| compound | space group | case | method | remark | result |
|---|---|---|---|---|---|
| aqueous Si-O scission with HF2⁻ as the etching species (Si(OH)2F-OSiH3 cluster for SiO2) | - | 4 further explicit waters, etchant at 1 mol/L, associative path | r²SCAN-D4/SMD//B3LYP-D4 | this method missed its lab check | ΔG of the reactant complex vs. separated reactants (25 °C) 1.7 kJ/mol; ΔG_TS1 relative to the sum of the isolated reactants (Si–F bond making, T = 25 °C) 17.1 kJ/mol; relative free energy ΔG of the adduct IM1 at 25 °C (separated reactants taken as zero) -0.9 kJ/mol; Gibbs free energy change from the separated reactants to the second intermediate, an adduct, at 25 °C 21.8 kJ/mol; Gibbs free energy of TS3 (Si-O bond cleavage) relative to the separated reactants at 25 °C 23.6 kJ/mol; Gibbs free energy of the product complex relative to the separated reactants at 25 °C -9.6 kJ/mol |
| Co_Al at the Σ5(210)[001] STGB in NiAl (CsCl structure) | - | 1.36 solute atoms per nm² | DFT-LDA | the functionals differ on the solute's moment | magnetic moment of the Co solute 0.75 μB |
| Zn migration along the hcp Ru (10-12)[1-210] symmetric tilt GB | - | - | DFT (PBEsol) | the same calculation in r2SCAN missed its lab check; may depend on the cell's width | activation energy in the easiest direction minus the bulk value -1.28 eV; activation enthalpy of s·δ·Dgb relative to volume diffusion, lowest-energy direction -1.87 eV |
| a single Ru adatom on Cu(111) with Ti in a quarter of its top layer | - | - | transition-state theory on PBEsol with r²SCAN+rVV10's prefactor | not checked against measurements; the program warned about an electronic state; the added element's arrangement is assumed | jump rate per path along the easiest diffusion direction at 25 °C 0.012 s⁻¹; jump rate per path along the easiest diffusion direction at 100 °C 10 s⁻¹; jump rate per path along the easiest diffusion direction at 250 °C 23000 s⁻¹; jump rate per path along the easiest diffusion direction at 400 °C 1.6e+06 s⁻¹ |
| otherwise uncovered silicon (001) surface with 2×1 periodicity | - | reaction Ge2H5* → GeH2* + GeH3* (decomposition of an adsorbed fragment; the group's GeH3 moves to a surface Si atom that is bonded to its site, and its Ge atom bonds to a surface Si atom that is bonded to its site) at neighbouring atoms of two dimers in one row (Si-Ge2H5 and Si-H), 2.36 nm² cell | transition-state theory on rev-vdW-DF2//r²SCAN+rVV10 | r2SCAN+rVV10 missed its lab check on barriers; a state with two lone dangling bonds may have a lower, spin-polarized form; other bonds change too; the reference surface relaxed to a lower form | log10(k/s⁻¹) at 400 °C 8.9; log10(k/s⁻¹) at 600 °C 9.8; log10(k/s⁻¹) at 800 °C 10.4; log10(k/s⁻¹) at 1000 °C 10.8 |
| NbN | P-6m2 | Mn migration by the vacancy mechanism, on Nb's site, paired with a vacancy of Nb | optB86b-vdW on r²SCAN geometries | the same calculation in r2SCAN missed its lab check | activation energy for diffusion with a frozen-in vacancy concentration 2.51 eV |
| reaction Rh(EtCp)(CO)2* → Rh(EtCp)(CO)* + CO* on Rh(111) precovered with 7.6 CO per nm² | - | 1.57 nm² cell | r²SCAN+rVV10//rev-vdW-DF2 | the same calculation in rev-vdW-DF2 missed its lab check on clean surfaces' barriers; the slab's lower magnetic state isn't used | activation energy from the adsorbed reactant 0.03 eV; ΔETS relative to the clean surface (gas-phase reference for both) 0.35 eV |
| the aqueous cleavage of the Si-B bond of SiF3-BH3⁻ (a cluster model of boron-doped silicon) by F⁻ | - | 3 further explicit waters, etchant at 1 mol/L, associative path | ωB97M-V/SMD//B3LYP-D4 | this method missed its lab check; continuum solvation is poor at so high a charge | ΔG of the reactant complex vs. separated reactants (25 °C) 41.8 kJ/mol; ΔG_TS1 referenced to the separate reactants (Si–O bond making and H transfer, T = 25 °C) 97.1 kJ/mol; relative free energy ΔG of the adduct IM1 at 25 °C (separated reactants taken as zero) 88.6 kJ/mol; ΔG‡(TS2, H transfer) measured from the separated reactants at 25 °C 138.8 kJ/mol; Gibbs free energy change from the separated reactants to the second intermediate, an adduct, at 25 °C 21.1 kJ/mol; Gibbs energy of the third transition state relative to the separated reactants (Si-F forms and Si-B breaks, 25 °C) 66.6 kJ/mol |
| clean Ge(001)-2×1 | - | reaction GeH3SiH3(g) → GeH2SiH3* + H* (dissociative adsorption) at neighbouring atoms of two dimers in one row (bare Ge and bare Ge), 2.56 nm² cell | r²SCAN+rVV10 | - | d(Ge–Ge) at the TS (bond formed) 2.90 angstrom; d(H–Ge) at the TS (bond formed) 1.77 angstrom; TS bond length of the Ge–H bond that is cleaved 1.82 angstrom; lower bound on the imaginary mode frequency at the first-order saddle point 259 cm^-1 |
| substitutional Hf on the Nb site in amorphous Ni60Nb40 | - | mean over sites | RPBE on r²SCAN geometries | the same calculation in r2SCAN missed its lab check; a learned potential made the glass; only 2 sites gave a value; sites were chosen for an easy hop of the host's atom | vacancy-assisted diffusion activation energy measured from the Nb self-diffusion value (difference of migration barriers, less the binding to the vacancy) -0.43 eV |
| amorphous In-Ga mixed oxide with a molar In-to-Ga ratio of 2:1 | - | O atom (bonded to 2 In and 1 Ga at 1.82 to 2.06 Å), defect-free, quenched sample 7 | r²SCAN with semicore states | such values missed their lab check; a learned potential made the glass | NQCC C_Q for ¹⁷O 4.80 MHz |
| hexagonal titanium silicocarbide | P6_3/mmc, hexagonal | Ga diffusion by exchange with a vacancy, on Si's site, paired with a vacancy of Si | RPBE on r²SCAN geometries | not checked against measurements; activation energies built on it missed their lab check | migration barrier within the (001) plane 0.86 eV; highest saddle-point energy for solute jumps, relative to the most stable solute–vacancy pair 0.86 eV |
| B≡Si3 in place of •Si≡Si3 near the (001) Si/Al2O3 interface | - | 0.9 Å into the Si from interface 1, the upper (001) face of Si against Al2O3 | DFT (r2SCAN) | one site in one model; not checked against measurements | passivation reaction energy (negative if exothermic) exchanging atoms with α-rhombohedral B and Si (Fermi level at mid-gap of Si) 0.31 eV |
| β-trisilicon tetranitride | - | Al–Si defect pair (Al_Si–Si_N), on the N site with 3 Si neighbours at a mean 1.73 Å, net spin 0 μB at charge 0 and 1 μB at charge -1, in a metastable form at charge -1 | hybrid DFT (HSE06) | one charge is never the lowest (negative U); the pair isn't bound at some charges; such values missed their lab check | ΔE_rel at q = 0, initial geometry q = -1 1.25 eV; Huang–Rhys factor in charge state 0, starting from the geometry of charge state -1 22; effective phonon energy at charge 0, 0/-1 configuration coordinate 51 meV; ΔE_rel at q = -1, initial geometry q = 0 1.31 eV; Huang–Rhys factor in charge state -1, starting from the geometry of charge state 0 41; effective phonon energy at charge -1, 0/-1 configuration coordinate 28 meV |
| hafnium zirconate | Pc, monoclinic | N–Y defect pair (N_O–Y_Zr), polar orthorhombic phase, Hf and Zr in alternate (001) planes, charge +3, spin 1/2, on the O site with 1 Hf and 2 Zr at a mean 2.11 Å, about C1 symmetry, nucleus: Y with 7 O at 2.09 to 2.77 Å and 1 N at 2.35 Å, part of the defect, 2.35 Å from the atom with the most spin | DD-PBE0 on HSE06 geometries | the isotropic part lacks core polarization | A_iso(⁸⁹Y) -3.63 MHz; anisotropic ⁸⁹Y hyperfine parameter b (A∥ = a + 2b) -2.99 MHz |
| the reaction Hf(HBr)(NH)Br3* → Hf(NH)Br3* + HBr* on Hf/N-terminated HfN(100) | - | - | optB88-vdW//rev-vdW-DF2 | the same calculation in rev-vdW-DF2 missed its lab check; freeing the products takes more than this barrier; only an estimate, as no saddle converged; a reactant or product has no intact minimum | activation energy from the adsorbed reactant 0.27 eV |
| saddle point for gas-phase formation of SiH2ClSiHCl2 from SiH2Cl2 and SiHCl by insertion | - | singlet path | ωB97X-D3(BJ) | - | r_Si–Cl (breaking bond) 2.23 angstrom; Mayer bond order of the scissile silicon–chlorine bond 0.74; Si···Si distance (forming bond) 2.50 angstrom; Mayer bond order of the forming Si-Si bond 0.66; length of the forming Si–Cl bond 2.32 angstrom; Mayer bond order of the forming Si-Cl bond 0.64 |
| clean MgO(100) | - | one impact of a neutral 50 eV Ar atom, incident along the normal, on a line that passes 0.62 Å from O at the top and 1.48 Å from Mg at the top, slab at 0 K, depths below the host's highest atom, negative above it | r²SCAN molecular dynamics | one trajectory, not a mean | net potential-energy increase ΔEp after 0.8 fs -0.03 eV; net potential-energy increase ΔEp after 5 fs -0.01 eV; net potential-energy increase ΔEp after 9.2 fs 0.41 eV; net potential-energy increase ΔEp after 13.4 fs 3.35 eV; net potential-energy increase ΔEp after 18 fs 13.05 eV; net potential-energy increase ΔEp after 20.1 fs 16.57 eV |
| thermal ALD of RuAl on Al/Ru-terminated RuAl(110) from RuCp2, then AlH3(N(CH3)3) | - | doses: 10 Pa for 2 s then 100 Pa for 10 s, with 5 s purges | a mean-field microkinetic model on rev-vdW-DF2 (worse than guessing on published processes) | this model missed its lab check; the model has no sink for the precursor's carbon, so any that stays limits growth; the cycles deposit an excess of the co-reactant's metal, with solid C favoured; the co-reactant alone keeps depositing its own metal | net Al GPC at 200 °C 1.1e+07 atoms/nm²; net Ru GPC at 200 °C 0.00 atoms/nm²; net Al GPC at 400 °C 1.1e+07 atoms/nm²; net Ru GPC at 400 °C 0.00 atoms/nm² |
| aluminium nitride | - | Si–Zr defect pair (Si_Al–Zr_Al), charge +1, spin 1/2, about C1 symmetry, nucleus: Si with 4 N at 1.73 to 1.79 Å, part of the defect, 3.25 Å from the atom with the most spin | PBEsol on HSE06 geometries | the isotropic part lacks core polarization | A_iso(²⁹Si) -42.6 MHz; axial spin-dipolar term b of the ²⁹Si A-tensor (A∥ = a_iso + 2b) -1.96 MHz |
| amorphous In-Zn oxide (In:Zn = 2:1) | - | O atom (of a hydroxyl; neighbours In at 2.19 Å (which has 6 O), In at 2.22 Å (6 O), In at 2.25 Å (6 O); H at 1.012 Å; 1.01 Å from the defect) at interstitial H (charge +1; as a hydroxyl; nearest metals In at 2.6 Å, In at 2.7 Å, In at 2.8 Å, In at 2.9 Å and In at 3.0 Å), 1 eV broadening, energy scale calibrated to ZnO's measured peak | LAK with a full core hole on r²SCAN geometries | such values missed their lab check; a learned potential made the glass | O K-edge absorption onset at a cross section of 0.25 Mb 533.34 eV; absorption-weighted mean photon energy ⟨E⟩ at the O K edge from 528 to 548 eV 539.64 eV; energy of the 1st of 2 peaks in the oxygen K-edge X-ray absorption spectrum 535.4 eV; position of the 2nd of 2 oxygen K-edge absorption peaks 539.0 eV |
| wurtzite GaN with As on 4.17% of the anion sites | - | stress-free, Ga48N46As2 cell, single domain | DFT-LDA | the same calculation in r2SCAN+rVV10 missed its lab check | piezoelectric charge coefficient (d33) 2.8 pm/V; piezoelectric charge coefficient (d31) -1.4 pm/V; piezoelectric charge coefficient (d15) -3.1 pm/V; effective d33,f of a film clamped by its substrate, along c 2.12 pm/V |
| zinc-blende ZnS | - | substitutional Bi impurity at the S site | hybrid DFT (HSE06) | not checked against measurements | free-to-bound emission linewidth at 300 K (hole capture in charge state -1) 0.35 eV |
| rupture of the Si–Si bond in SiHF2-SiH3 (a cluster representing silicon) by hydrolysis in aqueous medium with H3PO4 as promoter | - | 3 further explicit waters, etchant at 1 mol/L, an alternative to the lowest path found, associative path | LC-ωPBE-D3(BJ)/SMD//B3LYP-D4 | this method missed its lab check | Δ‡G at 25 °C (greatest increase from the reactants or any preceding local minimum) 118.1 kJ/mol |